Simulation summary

ScAl4P3Se3 (Pmm2) was studied in r²SCAN, where its formation energy equals -0.91 eV/atom.
Within LMBJ, Li2ZnIn2Se4S (Cm) is found to have a me* of 0.30 m_e.